Ti$_3$SiC$_2$ [P6$_3$/mmc], vacancy-assisted Y migration, Si-site substitutional–vacancy pair, vacancy also on the Si site / RPBE on r2SCAN geometries (remark: not checked against measurements) / impurity–vacancy binding energy (positive if attractive): -0.08 eV
Ru$_2$Al$_3$ [I4/mmm], vacancy-assisted Rh migration, initial configuration Rh on Al site plus V(Al), ground-state pair has Rh shifted to the Ru site / optB86b-vdW on r2SCAN geometries (remark: not checked against measurements; the host rearranges differently round the pair and the lone vacancy) / impurity–vacancy binding energy (positive if attractive): 0.69 eV
Ni$_2$Al$_3$ [P$\bar{3}$m1], vacancy-assisted Y migration, Al-site substitutional–vacancy pair, vacancy also on the Al site / RPBE on r2SCAN geometries (remark: not checked against measurements; the host rearranges differently round the pair and the lone vacancy) / impurity–vacancy binding energy (positive if attractive): 1.92 eV
ZrC [Fm$\bar{3}$m], vacancy-assisted Na migration, Zr-site substitutional–vacancy pair, vacancy also on the Zr site / optB86b-vdW on r2SCAN geometries (remark: not checked against measurements) / impurity–vacancy binding energy (positive if attractive): 2.95 eV
MoSi$_2$ [I4/mmm], vacancy-assisted Pd migration, Mo-site substitutional–vacancy pair, vacancy also on the Mo site / r2SCAN (remark: not checked against measurements; may not be converged with the cell's size) / impurity–vacancy binding energy (positive if attractive): 0.27 eV
W$_2$C [P$\bar{3}$1m], vacancy-assisted Pd migration, W-site substitutional–vacancy pair, vacancy also on the W site / PBEsol on r2SCAN geometries (remark: not checked against measurements) / impurity–vacancy binding energy (positive if attractive): 0.28 eV
Pd$_2$Si [P$\bar{6}$2m], vacancy-assisted Co migration, Pd-site substitutional–vacancy pair, vacancy also on the Pd site / r2SCAN (remark: not checked against measurements) / impurity–vacancy binding energy (positive if attractive): 0.10 eV
RuTi [Pm-3m], Cr migration by the vacancy mechanism, on Ru's site, paired with a vacancy of Ru / PBEsol on r2SCAN geometries (remark: not checked against measurements) / impurity–vacancy binding energy (positive if attractive): -0.08 eV
IrAl [Pm-3m], Y migration by the vacancy mechanism, on Ir's site, paired with a vacancy of Ir / optB86b-vdW on r2SCAN geometries (remark: not checked against measurements; may not be converged with the cell's size) / impurity–vacancy binding energy (positive if attractive): 0.39 eV